DFT results

When the etch step (*Si)2(*SiH)Si(CH3) + HF(g) → (*Si)2SiF(CH3) + *SiH2 (HF breaking the Si-Si dimer bond) on Si(100)-(2×1), with one H on each dimer atom (1.18 nm² cell) is calculated with HSE06-D3(BJ)//r²SCAN+rVV10 (remark: not checked against measurements), the E_ads = E(surface + reactant) − E(surface) − E(reactant) is -0.17 eV and the energy of reaction (infinitely separated reactants to product) is -1.02 eV.
When the reaction O-H* + HfCp2Me2 → O-Hf(C5H5)2Me* + CH4 (first ligand exchange) on α-cristobalite SiO2(101) with 4.9 single silanols per nm² (1.63 nm² cell) is calculated with rev-vdW-DF2//r²SCAN+rVV10 (remark: not checked against measurements), the adsorption energy before reaction, E(adsorbed) − E(separated) is -0.63 eV, the E(separated products) − E(separated reactants) is -2.42 eV, the pre-desorption reaction energy, from separated reactants to adsorbed products is -2.59 eV and the product desorption energy is 0.17 eV.